DFT results

Calculations on the Sn_Cu substitutional defect at the coincidence interface of θ-CuAl2(001) terminated by Al and two graphene layers (lowest-energy configuration, one solute atom per 1.08 nm² of interface, 3:20 surface-cell coincidence, in-plane rotation of 15°, in-plane strains of 3.5% and -0.4% in the graphene) with r2SCAN+rVV10 (remark: an idealized interface, with no sites tried inside the graphene) yield a distance between the tin solute and its closest aluminum neighbor of 2.69 Å, a distance between the tin solute and its closest copper neighbor of 3.25 Å, a distance between the tin solute and its closest carbon neighbor of 3.52 Å and a V_Voronoi of the Sn solute of 21.0 Å3.